Computed values

TiHf2SiO8 [No. 44] by PBE (remark: doubtful: it includes the strain energy of another functional's geometry) -> energy relative to the composition-weighted average of TiSi3O8 and Hf3TiO8 in their Immm forms 55.32 meV per atom